First-principles data

Crystal, System, Theory, Remark, Result
a free-standing (011) film of 8 cation layers cut from polar orthorhombic (Pca21) HfO2, "polar axis c, with 1 × (3 O replaced by 2 N) on each face per 37 Å² cell", one-shot HSE06 on r2SCAN+rVV10 orbitals and geometries, not checked against measurements; the k-mesh can miss a band edge, "electron affinity from the bulk CBM at the positive polar surface 0.30 eV; electron affinity (EA) based on the bulk conduction band edge, on the face with negative polarisation charge 1.46 eV"
"free-standing Hf0.5Zr0.5O2 slab (parent phase: polar orthorhombic Pca21, orientation: (110), cation layers: 8)", "P ∥ c, alt. Hf/Zr planes, O swapped for NH on both sides, 1 per side per 37 Å²", one-shot HSE06 on r2SCAN+rVV10 orbitals and geometries, not checked against measurements; sensitive to the arrangement of H; the k-mesh can miss a band edge, "electron affinity from the bulk CBM, averaged over both surfaces 0.96 eV"
unsupported 4-cation-layer slab model of the rutile (P42/mnm) TiO2 (110) surface, "2×1 surface unit cell, area 38 Å², HF adsorbed on both sides, 2 on each", r2SCAN+rVV10, not checked against measurements; sensitive to the arrangement of H; the k-mesh can miss a band edge, "electron affinity from the bulk CBM, averaged over both surfaces 5.00 eV"
(10-10) slab in vacuum with 6 cation layers cleaved from bulk wurtzite AlN (space group P6_3mc), "2×1 surface unit cell, area 31 Å², H2O adsorbed on both sides, 4 on each", r2SCAN+rVV10, not checked against measurements; sensitive to the arrangement of H; the k-mesh can miss a band edge, "electron affinity from the bulk CBM, averaged over both surfaces 2.12 eV"
"m-ZrO2 (111) slab in vacuum (P21/c, 2 cation layers)", H2O coverage of 4 per 49 Å² on each side, one-shot HSE06 on r2SCAN+rVV10 orbitals and geometries, not checked against measurements; sensitive to the arrangement of H; the k-mesh can miss a band edge, "electron affinity from the bulk CBM, averaged over both surfaces 1.87 eV"